Simulation summary

## rhombohedral FeF3 (R-3c), transition: Néel
r2SCAN+U fit to orders, Monte Carlo results
T_N (fit to magnetic configurations): 378 K
measured: Néel temperature = 362 K (single crystal, approximate; canted antiferromagnet)

## MgNiO2 (P4/mmm), transition: Néel
r2SCAN+U fit to orders, Monte Carlo results
T_N (fit to magnetic configurations): 348 K

## α-MnS (Fm-3m)
r2SCAN+rVV10 fit to orders, Monte Carlo results
T_N (fit to magnetic configurations): 206 K
measured: Néel temperature = 152 K (α, about 700 ppm O, heat capacity maximum)

## NbVF6 (I4/mmm)
r2SCAN+U+rVV10 fit to orders, Monte Carlo results
T_N (fit to magnetic configurations): 131 K

## Mn2F5 (C2)
r2SCAN+U fit to orders, Monte Carlo results
T_N (fit to magnetic configurations): 174 K
measured: Mn2F5 (phase not stated): Néel temperature = 54 K (magnetic measurements)

## CaMnO3 (R-3c), transition: Néel
r2SCAN+U fit to orders, Monte Carlo results
T_N (fit to magnetic configurations): 75 K
measured: CaMnO3 (Pnma): Néel temperature = 120 K (G-type order)

## Rb2Mn3Te4 (Ibam), transition: Néel
r2SCAN+rVV10 fit to orders, Monte Carlo results
T_N (fit to magnetic configurations): 240 K

## Rb3Fe2Br2Cl7 (C2/m), transition: Néel
r2SCAN+U+rVV10 fit to orders, Monte Carlo results
T_N (fit to magnetic configurations): 157 K